Within HSE06 hybrid DFT, a nitrogen self-interstitial in c-boron nitride (charge +1, spin 1, about D2d symmetry, nucleus: B with 4 N at 1.56 to 1.59 Å, 3.85 Å from the atom with the most spin, mean of 4 alike) (remark: in a test radical the isotropic part was over 25% off the all-electron value) is found to have an A(¹¹B) principal value (smallest in magnitude) of 0.35 MHz, a middle ¹¹B hyperfine tensor eigenvalue (ordered by magnitude) of -0.60 MHz, a largest-magnitude principal value of the ¹¹B hyperfine tensor of -0.66 MHz and a core-polarization correction to the ¹¹B Fermi-contact hyperfine coupling of 0.00 MHz.